Simulation summary

RPBE run on Li4CuCoO4 (lithium copper cobalt oxide) (P2/m), -1% biaxial strain parallel to (001) finished: largest spin moment on one atom = 1.008 μB
PBEsol run on Tl2MnGeTe4 (I-42m), -2.4% biaxial strain parallel to (001) finished: largest spin moment on one atom = 3.938 μB, energy relative to the unstrained cell = 4.673 meV/atom, mean in-plane stress, positive in tension = -1.131 GPa
PBEsol run on NdLaBr4 (neodymium lanthanum bromide), free-standing 2D crystal, biaxial strain ε∥ = +6% finished: largest spin moment on one atom = 3.466 μB, energy relative to the unstrained cell = 60.67 meV/atom, mean in-plane stress, positive in tension = 3.297 N/m
HSE03 run on Ba2CoTaO6 (barium cobalt tantalum oxide) (P4/mmm) finished: largest spin moment on one atom = 2.585 μB
HSEsol run on Ce2S2Te (P-3m1) finished: largest spin moment on one atom = 0.972 μB
PBEsol run on Li2MnF5 (lithium manganese fluoride) (C2/c), under uniaxial strain of +2% in the [010] direction (remark: not the ground state) finished: largest spin moment on one atom = 3.153 μB, energy relative to the unstrained cell = 0.990 meV/atom, uniaxial stress, positive in tension = 1.544 GPa
PBEsol run on MnS (I-4m2) finished: largest spin moment on one atom = 3.843 μB; vs observed: MnS (α, Fm-3m): ordered moment = 5 μB (for Mn, 4.2 K)
PBE+U run on NaZnCoF6 (sodium zinc cobalt fluoride) (P4_2nm) finished: largest spin moment on one atom = 3.260 μB
rev-vdW-DF2 run on cobalt bromide (P-3m1) finished: largest spin moment on one atom = 2.410 μB; vs observed: ordered moment = 2.86 μB (for Co, 4.2 K)
PBE run on MnBi2P2I2 (R-3m) finished: largest spin moment on one atom = 4.109 μB
HSEsol run on CrRu4NbN6 (chromium ruthenium niobium nitride) (P-3m1) finished: largest spin moment on one atom = 2.942 μB
PBE run on Ti5CoSb9 (P4/n) finished: largest spin moment on one atom = 0.000 μB
r2SCAN run on NaNiZrF7 (Cmcm) finished: largest spin moment on one atom = 1.790 μB
rSCAN run on Bi2FeAlO6 (bismuth iron aluminum oxide) (R3) finished: largest spin moment on one atom = 4.092 μB
LDA run on TiFeCl6 (R3) finished: largest spin moment on one atom = 3.387 μB
vdW-DF-C09 run on MnNiP2S6 (C2), +2.4% biaxial strain in the (001) plane, other dimensions held finished: largest spin moment on one atom = 4.290 μB